Computed values

Compound & Space group & Method & Mass per unit volume [g/cc] & Nearest-neighbor distance averaged over all atoms [Å] & Unit-cell parameter a [Å] & c lattice constant [Å] & Mean distance d$_{avg}$ of the 10 nearest atoms from the Ti site [Å] & measured \\
\hline
TiAl$_2$ & I4/mmm & GGA-PBE & 3.465 & 2.807 & 2.882 & 11.75 & 2.822 & TiAl2 (I41/amd): density = 3.512 g/cm³ (X-ray density) \\